Simulation summary

BaLaTeS [C2/m] by r2SCAN+SOC -> density of states within about 0.4 eV of the Fermi energy 0.481 states/eV per atom, enthalpy of mixing ΔH<sub>mix</sub> from the R-3m end members BaLaTe<sub>2</sub> and BaLaS<sub>2</sub> 56.59 meV/atom
CsCl-type cobalt monosilicide, -2.25% biaxial strain in the (001) plane, other dimensions held by PET-OMat-S (machine-learned potential) -> lowest zone-center optical phonon frequency (negative if imaginary) 296.9 1/cm
Mg4IrCu [I422], at 5 GPa by r2SCAN+SOC -> density of states within about 0.2 eV of the Fermi energy 0.199 states/eV per atom
Na<sub>2</sub>ScO<sub>6</sub>Cl [R-3] by MS2 -> V/N 10 A^3/atom
Cd6MgS7 [R3m] by PBEsol -> electron effective mass 0.14 m₀
Na2BeGeSe3S [P1] by PET-MAD-S 1.6 (machine-learned potential) -> speed of sound (shear waves, polycrystal) 1.976 km s⁻¹, Debye temperature from elastic constants 231.0 K
NaLi<sub>2</sub>ScP<sub>2</sub> [P-3m1] by HSE06 -> V/N 17 A^3/atom
PdCu<sub>4</sub> [I4/m], +1.5% uniaxial strain along [001] by OFR2 -> density of states within about 0.2 eV of the Fermi energy 0.322 states/eV per atom, E<sub>strain</sub> 0.742 meV/atom, uniaxial tensile stress (negative in compression) 1.180 GPa